First-principles data

1. schafarzikite-type NiSb2O4, at 300 K: r²SCAN+U κ_lat 3.0 W/mK, lattice thermal conductivity κ_pure of isotopically pure material 3.1 W/mK, κ_lat (grain size 100 nm) 2.4 W/mK, thermal diffusivity of the lattice 1.4 mm²/s, C_V 2.18 MJ/(m³ K), heat-capacity-weighted anharmonic linewidth-to-frequency ratio in percent 2.0
2. ZnGaAlSe4 in I-4, at 600 K: DFT-r2SCAN lattice thermal conductivity along the a axis 3.5 W/mK, lattice thermal conductivity κ_l in the b direction 3.5 W/mK, lattice thermal conductivity κ_l in the c direction 5.0 W/mK
3. brownmillerite Ca2Al2O5, at 600 K: DFT-r2SCAN κ_lat 3.3 W/mK, lattice thermal conductivity κ_pure of isotopically pure material 3.3 W/mK, κ_lat (grain size 100 nm) 2.9 W/mK, thermal diffusivity of the lattice 0.98 mm²/s, C_V 3.35 MJ/(m³ K), heat-capacity-weighted anharmonic linewidth-to-frequency ratio in percent 7.3
4. eta2-CuAl in C2/m, at 600 K: DFT-r2SCAN (remark: metallic, and in good metals electrons carry most of the heat; by r2SCAN, their part is 150 W/(m K) at 300 K; the lattice part leaves out scattering by electrons, so may be too high) lattice thermal conductivity along the a axis 2.2 W/mK, lattice thermal conductivity κ_l in the b direction 2.8 W/mK, lattice thermal conductivity κ_l in the c direction 2.2 W/mK
5. monoclinic Sr2B2O5 in P2_1/c, at 600 K: DFT-r2SCAN κ_lat 1.3 W/mK, lattice thermal conductivity κ_pure of isotopically pure material 1.4 W/mK, κ_lat (grain size 100 nm) 1.2 W/mK, thermal diffusivity of the lattice 0.52 mm²/s, C_V 2.59 MJ/(m³ K), heat-capacity-weighted anharmonic linewidth-to-frequency ratio in percent 6.6
6. GaAlN2 in P3m1, at 300 K: DFT-r2SCAN κ_lat 190 W/mK, lattice thermal conductivity κ_pure of isotopically pure material 200 W/mK, κ_lat (grain size 100 nm) 50 W/mK, thermal diffusivity of the lattice 75 mm²/s, C_V 2.48 MJ/(m³ K), heat-capacity-weighted anharmonic linewidth-to-frequency ratio in percent 0.31
7. triclinic NiV(BO3)2 in P-1, at 300 K: r²SCAN+U lattice thermal conductivity along the a axis 15 W/mK, lattice thermal conductivity κ_l in the b direction 15 W/mK, lattice thermal conductivity κ_l in the c direction 13 W/mK
8. tetragonal Nb2Ir2InSb in I-42d, at 300 K: DFT-r2SCAN κ_lat 15 W/mK, lattice thermal conductivity κ_pure of isotopically pure material 15 W/mK, κ_lat (grain size 100 nm) 8.1 W/mK, thermal diffusivity of the lattice 7.7 mm²/s, C_V 1.97 MJ/(m³ K), heat-capacity-weighted anharmonic linewidth-to-frequency ratio in percent 0.41
9. monoclinic Cu2HgSiTe2Se2 in C2, at 300 K: r²SCAN+rVV10 κ_lat 1.5 W/mK, lattice thermal conductivity κ_pure of isotopically pure material 1.5 W/mK, κ_lat (grain size 100 nm) 0.94 W/mK, thermal diffusivity of the lattice 0.97 mm²/s, C_V 1.58 MJ/(m³ K), heat-capacity-weighted anharmonic linewidth-to-frequency ratio in percent 3.2
10. orthorhombic Ge2ON2 in Cmc2_1, at 600 K: DFT-r2SCAN lattice thermal conductivity along the a axis 14 W/mK, lattice thermal conductivity κ_l in the b direction 20 W/mK, lattice thermal conductivity κ_l in the c direction 22 W/mK
11. rhombohedral MgNiTi2O6 in R3, at 300 K: r²SCAN+U lattice thermal conductivity along the a axis 11 W/mK, lattice thermal conductivity κ_l in the b direction 11 W/mK, lattice thermal conductivity κ_l in the c direction 11 W/mK
12. monoclinic Ba3Co2RuO9 in Cm, at 300 K: r²SCAN+U lattice thermal conductivity along the a axis 4.1 W/mK, lattice thermal conductivity κ_l in the b direction 4.1 W/mK, lattice thermal conductivity κ_l in the c direction 4.1 W/mK